First-principles data

formula  case  theory  remark  electronic adsorption energy ΔE_ads, exothermic negative [eV]
W(NtBu)2(NMe2)2 adsorbed on dried amorphous SiO2, with strained, exposed Si and 1.4 free OH per nm²  coverage 0.34 × 10¹⁴ cm⁻², molecular state  rev-vdW-DF2//r2SCAN+rVV10  the same calculation in r2SCAN+rVV10 missed its lab check; one small patch, and a learned potential made the glass; the surface is metastable, as it has a lower form  -2.88